First-principles data

Formula; Symmetry; Case; Theory; Remark; Result
P42/nmc-phase Hf₀.₅Zr₀.₅O₂ with 12.5% Y and 6.25% Ce cation substitution, compensated by vacancies on 3.12% of the O sites; -; fully relaxed Hf₁₃Zr₁₃Y₄Ce₂O₆₂ supercell, one special quasi-random structure; LDA; "not checked against measurements; the tetragonal cell is distorted, and is tetragonal only on average; nearer to cubic than to tetragonal"; mean optical permittivity 5.39
In–N bond cleavage in In(OH)F(H₂O)-NHIn(OH)₂(H₂O) (a cluster model of InN) by HF in aqueous solution; -; 3 additional explicit water molecules, 1 M etchant, pathway in which the metal first binds the incoming group; r2SCAN-D4/SMD//B3LYP-D4; "this method missed its lab check; the change with temperature is unreliable; the metal has fewer neighbors than in many solids, so may react far more easily than its film; the metal may hold too few waters; ωB97M-V's barriers on metals are below measured ones; forms with a further bridge, which can be much lower, were left out"; log10 of the Eyring rate per bond in s⁻¹ (80 °C, 1 mol/L of etchant) 5.1
ScAl₃; Pm3̄m; freestanding 0.46-nm-diameter nanowire oriented along the [100] direction, 4-atom Al₃Sc repeat unit; RPBE on rescaled r2SCAN geometries; -; density of states at the Fermi level 1.22 states/(eV atom)
bimolecular gas-phase exchange In(CH₃)₃ + SiH₂I₂ → In(CH₃)₂I + SiH₂ICH₃; -; -; CCSD(T)//ωB97X-D3(BJ); "not checked against measurements; its basis overbinds saddles with such heavy atoms, so the barrier is probably too low"; activation enthalpy at 298 K (from separated reactants, singlet path) 57.1 kJ/mol
Al substituting for Ru at the Σ9 (221)[1-10] symmetric tilt grain boundary in CsCl-type RuAl; -; one antisite atom per 0.80 nm²; GGA-PBEsol; not checked against measurements; segregation energy from a substitutional site in bulk RuAl (negative if bound) (most stable site) -0.91 eV
methylated amorphous SiO₂ with 2.8 Si-CH₃/nm² and 1.4 OH/nm² (model of SiOCH); -; reaction O-H* + IMe → O* and (IMe·H)* (IMe = 1,3-dimethylimidazol-2-ylidene), slab cell with a surface area of 1.45 nm²; HSE06-D3(BJ)//r2SCAN+rVV10; "r2SCAN+rVV10 missed its lab check on barriers; one patch of a glass that a learned potential made; the slab may have a lower form"; "activation barrier (from the adsorbed state) 0.01 eV; transition-state energy (relative to the separated reactants) -1.30 eV"
an O vacancy in amorphous In-Ga-Zn oxide (In:Ga:Zn = 2:1:3); -; 162-atom sample no. 7; r²SCAN; "a learned potential made the glass; not checked against measurements; the RPA puts such levels lower in energy"; transition level below conduction band (+2/0, between each charge's most stable site) -0.48 eV
amorphous Ga₂O₃; -; "O atom (neighbours Ga at 1.84 Å (which has 4 O), Ga at 1.90 Å (5 O), Ga at 1.94 Å (3 O); 2.7 Å from the defect) at an O vacancy (charge +1; the missing O was bonded to 3 Ga; nearest metals Ga at 1.9 Å, Ga at 2.2 Å, Ga at 2.6 Å, Ga at 2.7 Å and Ga at 2.9 Å)"; LAK on r2SCAN geometries; "a learned potential made the glass; this form is never the stable one in HSE06"; "net s spin on the atom (in its PAW sphere) 0.013 electrons; net p spin on the atom (in its PAW sphere) 0.053 electrons"
the gas-phase dissociation Hf(NMe2)3(NEtMe) → Hf(NMe2)3 + NEtMe; -; -; B2GP-PLYP-D3(BJ)//ωB97X-D3(BJ); not checked against measurements; bond dissociation energy at 0 K 4.21 eV
gas-phase dissociation HfCp2(OMe) → HfCp2 + OCH3; -; -; ωB97M-V//ωB97X-D3(BJ); "not checked against measurements; a ground state's spin is unsure"; bond dissociation energy at 0 K 5.06 eV
atomic O adsorbed on Cu(100), with half a layer of Cl in fourfold hollows (c(2×2)); -; surface concentration 0.99E14 cm-2; rev-vdW-DF2; -; shortest bond from adsorbate O to surface Cu 1.96 Å
bare Ru(0001); -; ordered monolayer of the phosphonic acid C10H6F17O3P (R-PO(OH)2 → RPO3* + H2, R = 1H,1H,2H,2H-perfluorodecyl), 2.65 molecules per nm², 1 per cell; rev-vdW-DF2; "this kind of calculation missed its lab check; such changes were mostly too negative"; change in work function on coating 0.68 eV
amorphous InGaZnO₄; -; "metal with a share of the trapped electrons at an O vacancy holding one H (charge -1; with two electrons trapped on metals)"; LAK on r2SCAN geometries; "such values missed their lab check, which had only other elements; a learned potential made the glass; some sites may ionize in a larger cell; some sites aren't minima in HSE06; some sites include a lasting rearrangement of the glass; most sites are probably less stable than at charge +1"; size of the quadrupole coupling C_Q of ¹¹⁵In (mean over the 5 sites where it's bonded to 5 O) 249 MHz
hydrogen interstitial defect in a-Ga-Zn-O, Ga/Zn = 1/2; -; 156-atom model no. 4; HSE06 (relaxed in HSE06) + transition-state theory with r2SCAN prefactors; "a learned potential made the glass; the activation energy is too high, to judge by measurements"; "log10 of the defect's diffusivity in cm²/s (at 100 °C, Fermi level at the conduction band minimum, with trapping at charge -1) -18.9; log10 of the defect's diffusivity in cm²/s (at 200 °C, Fermi level at the conduction band minimum, with trapping at charge -1) -15.2; log10 of the defect's diffusivity in cm²/s (at 300 °C, Fermi level at the conduction band minimum, with trapping at charge -1) -12.8; log10 of the defect's diffusivity in cm²/s (at 400 °C, Fermi level at the conduction band minimum, with trapping at charge -1) -11.1"
stack of ZrO₂ (monoclinic, (010) orientation) between TiN(001) electrodes with its oxygen content raised by 5.5 atoms/nm²; -; "O atom (bonded to 1 Ti at 1.77 Å and 1 Zr at 1.99 Å with an angle of 143°; 3.9 Å from the defect's centre; 1.8 Å into the monoclinic ZrO2(010) from the electrode's outer plane) at Al on Zr's site (3.4 Å into the monoclinic ZrO2(010) from the electrode's outer plane) in a stack"; PBEsol ΔSCF on r2SCAN geometries; "atoms' shifts narrowly missed their lab check; one small model of the interface; includes a wider rearrangement of the stack; atoms move off their sites"; "core-level O 1s binding-energy shift (relative to the same atom without the defect) -0.63 eV; initial-state part of the O 1s shift (relative to the same atom without the defect) -0.42 eV; final-state (screening) part of the O 1s shift (relative to the same atom without the defect) -0.21 eV"
surface reaction SiH₃Br(a) → SiH₂Br(a) + H(a) on the Si termination of hexagonal MoSi₂(101̄1); -; -; r2SCAN+rVV10//rev-vdW-DF2; "the same calculation in rev-vdW-DF2 missed its lab check; the saddle is mainly another motion than the bond's breaking; further bonds break past the saddle"; "activation barrier from the adsorbed reactant 0.22 eV; energy of the transition state relative to the gas-phase reactant -0.17 eV"
AlN; -; lanthanum on the aluminum site (La_Al), charge state 0, 1×10²⁰ defects per cm³; PBEsol (partly with r2SCAN force constants) + T-matrix and Boltzmann transport; "the same calculation in r2SCAN missed its lab check; from a small supercell, whose images affect the defect strongly"; "mean phonon-defect scattering rate (2 THz) 32 ns⁻¹; mean phonon-defect scattering rate (3 THz) 470 ns⁻¹; mean phonon-defect scattering rate (4 THz) 93 ns⁻¹; mean phonon-defect scattering rate (6 THz) 88 ns⁻¹; mean phonon-defect scattering rate (8 THz) 120 ns⁻¹; mean phonon-defect scattering rate (12 THz) 94 ns⁻¹"
gaseous trimethylaluminium dimer (Al2Me6); -; "C atom (bonded to 3 H and Al; one of 4 alike), in the isolated-molecule limit"; RPBE ΔSCF on r2SCAN+rVV10 geometries; its lab check passed, but lacked some of these elements; "core-level C 1s binding energy (from the vacuum level, calibrated to one measured line) 289.18 eV; core-level C 1s binding-energy shift (relative to C bonded to 4 H in gaseous CH4) -1.66 eV"
zincblende SiC; -; oxygen–vacancy complex (O_C–Va_Si), 3C polytype, charge -1, spin 1/2, about Cs symmetry, nucleus: C with 3 Si at 1.78 to 1.80 Å, 3.31 Å from the atom with the most spin, mean of 2 alike; DD-PBE0 on HSE06 geometries; -; "isotropic ¹³C hyperfine coupling a 26.4 MHz; axial ¹³C hyperfine coupling b (A∥ = a + 2b) 7.16 MHz; net spin on the atom (in its Voronoi cell) 0.078 electrons"
AlTa₂C; P6₃/mmc; one H atom captured by the Ta monovacancy, H with 1 Al and 2 Ta neighbors, including Ta vacancy formation, chemical potentials from gaseous H₂ for H and the pure element for Ta; PBEsol on rescaled r2SCAN geometries; not checked against measurements; "solution energy (without zero-point energy) 3.48 eV; solution energy (with zero-point energy from r2SCAN) 3.57 eV"
gas-phase ion-pair formation e⁻ + Ge(CH2Ph)Cl3 → GeCl3⁻ + CH2Ph⁺ + e⁻; -; -; B2GP-PLYP-D3(BJ)//ωB97X-D3(BJ); not checked against measurements; thermochemical threshold energy at 0 K 6.24 eV
the gas-phase abstraction HfF4 + H → HfF3 + HF; -; -; CCSD(T)//ωB97X-D3(BJ); "the same calculation in ωB97M-V missed its lab check on transition metals' reaction enthalpies; strong spin-orbit coupling is left out"; reaction enthalpy at 298 K 98.7 kJ/mol
body-centered cubic Ta; -; Cᵢ migration, path: the lowest for long-range travel; GGA-PBEsol; this method missed its lab check; "migration volume (positive if pressure raises the barrier) 1.0 Å³; slope of the migration barrier with tensile biaxial strain in the (110) plane (minimum over orientations) -40 meV/%; slope of the migration barrier with tensile biaxial strain in the (110) plane (maximum over orientations) 45 meV/%; slope of the migration barrier with tensile strain under uniaxial stress along [100] (minimum over orientations) -41 meV/%; slope of the migration barrier with tensile strain under uniaxial stress along [100] (maximum over orientations) 73 meV/%"
monoclinic HfO₂; -; aluminum–nitrogen complex (Al_Hf–N_O), most stable configuration of each charge state; r²SCAN; "the pair may not be bound; its two charges lie on unlike sites or axes; not checked against measurements"; "transition level above valence band (+2/-2) 1.56 eV; pressure coefficient of the transition level's height above the valence band (+2/-2) 4 meV/GPa; pressure coefficient of the transition level's depth below the conduction band (+2/-2) 2 meV/GPa"